Within r2SCAN+rVV10, the short-circuited NbN(111)/Pca2_1-Hf0.5Zr0.5O2(001)/NbN(111) heterostructure with each electrode terminated by its Nb plane (8-cation-layer ordered-alloy film, NaCl-type NbN coherently strained to it, single domain, atomically abrupt interfaces, cubic fluorite as the polarization reference) (remark: not checked against measurements; an electrode reconstructed) is found to have an out-of-plane electric field in the film (negative if it opposes the polarization) of -3.7 MV/cm.

Within r2SCAN ΔSCF, an O atom (neighbours Ga at 1.93 Å (which has 5 O), In at 2.16 Å (4 O), In at 2.17 Å (3 O), In at 2.36 Å (6 O); 2.34 Å from the defect) at an O vacancy holding one H (charge -1; as H on metal; the missing O was bonded to 3 In; nearest metals In at 2.1 Å, In at 2.2 Å, In at 2.3 Å, In at 2.6 Å and In at 3.6 Å) in amorphous InGaZnO_x (In/Ga/Zn molar ratio 10/1/1) (remark: not checked against measurements; a learned potential made the glass; it may ionize in a larger cell; metals trap two of the electrons, and in HSE06 such forms are almost never as stable as charge +1; without the cell's charged background, about 0.2 eV higher per unit of positive charge) is found to have a core-level O 1s binding-energy shift (relative to its element's mean in the defect-free film) of 0.32 eV.

Within transition-state theory on rev-vdW-DF2//r2SCAN+rVV10, the etch step H2O2(g) → H2O (near the surface, with no covalent bond to it) + O (on its neighbour Si and a further Si), with the surface's Si-Si parted (the first reaction of H2O2 near the Ge-Si back bond of (*Si)2(*SiH)GeH; Ge in place of the reacting Si atom) on Si(100)-(2×1), with one H on each dimer atom (1.18 nm² cell) (remark: r2SCAN+rVV10 missed its lab check on barriers; another bond may react more easily) is found to have a log10 of the rate of crossing the barrier in s⁻¹ (from the gas at 1 Torr, per free site, 25 °C) of -3.4, a log10 of the rate of crossing the barrier in s⁻¹ (from the gas at 1 Torr, per free site, 250 °C) of -1.0, a log10 of the rate of crossing the barrier in s⁻¹ (from the gas at 1 Torr, per free site, 600 °C) of 0.5, a log10 of the rate constant of crossing the barrier in s⁻¹ (from the adsorbed state, 25 °C) of 2.8, a log10 of the rate constant of crossing the barrier in s⁻¹ (from the adsorbed state, 250 °C) of 6.7 and a log10 of the rate constant of crossing the barrier in s⁻¹ (from the adsorbed state, 600 °C) of 8.8.

Within r2SCAN ΔSCF on r2SCAN+rVV10 geometries, a surface O atom (bonded to 2 Ga; level with the surface's top heavy atom; one of 8 alike) of clean β-Ga2O3(010) surface (remark: its lab check passed, but had no case like this; the surface is metastable, as it has a lower form) is found to have a core-level O 1s binding energy (from the vacuum level, calibrated to one measured line) of 535.48 eV, a core-level O 1s binding-energy shift (relative to the substrate's own line) of -0.86 eV, an initial-state part of the O 1s shift (relative to the substrate's own line) of -0.88 eV and a final-state (screening) part of the O 1s shift (relative to the substrate's own line) of 0.02 eV.

Si at the Σ5 (210)[001] symmetric tilt grain boundary in fcc Ir (substituted for Ir, areal solute concentration 6.05 atoms/nm²) was studied in r2SCAN + Landauer transport (remark: this method missed its lab check on pure metals' clean boundaries; the solute changed the boundary's structure; may not be converged), where its specific resistance added to the clean boundary's equals 0.488 fΩ m², its specific resistance equals 0.944 fΩ m², its mean electron reflection probability equals 65.9 % and its Landauer conductance per area equals 0.6987 ×10¹⁵ S/m².

Within r2SCAN+rVV10, tetragonal P42/nmc Hf0.5Zr0.5O2 with Y and Ta substituting 3.12% and 3.12% of the cations, respectively (zero pressure, one Hf15Zr15YTaO64 SQS) is found to have a mean Born effective charge of Y of 3.98 e, a mean Born effective charge of Hf of 5.33 e, a mean Born effective charge of Zr of 5.41 e, a mean Born effective charge of Ta of 6.13 e and a mean Born effective charge of O of -2.67 e.

A Pt atom (bonded to 9 Pt at 2.69 to 2.92 Å and 2 Hf at 2.98 to 3.46 Å; in the electrode's outer plane) in a stack of a-HfO2 between platinum (111) contacts was studied in r2SCAN ΔSCF (remark: atoms' shifts narrowly missed their lab check; one small model of the interface; the stack has a lower, rebuilt form), where its core-level Pt 4f binding-energy shift (relative to the mean line inside the electrode) equals -0.11 eV.

Within PBE0-D3(BJ)/SMD//B3LYP-D4, HF2⁻-mediated Si–Ge bond scission in the SiGe model cluster Si(GeH3)3-GeH3 in water (1 M etchant, 3 more waters treated explicitly, associative channel) (remark: this method missed its lab check; in ωB97M-V/SMD it lies below a neighboring minimum, so is no barrier from that side) is found to have a Gibbs energy of the third transition state relative to the separated reactants (H transfer, 25 °C) of 103.1 kJ/mol.